Calculated properties

| crystal | space group | system | theory | remark | result |
|---|---|---|---|---|---|
| cubic RuAl | Pm-3m, cubic | isolated [110] nanowire with a diameter of 1.83 nm, made, modeled as a periodic Al42Ru42 cell of 84 atoms | DFT-r2SCAN | this method missed its lab check on elements' work functions; magnetic here, unlike the bulk, perhaps spuriously | electron work function 4.34 eV |
| Si3H8 on the Ni-terminated (100) surface of δ-Ni2Si (axes b < a < c) bearing 13.4 Si atoms per nm² | - | surface cell area 1.05 nm² | rev-vdW-DF2 | - | adsorbate net charge from Bader charge analysis -0.05 e; change in surface work function after adsorption -0.13 eV; wavenumber of the stiffest harmonic adsorbate mode 2158 cm^-1 |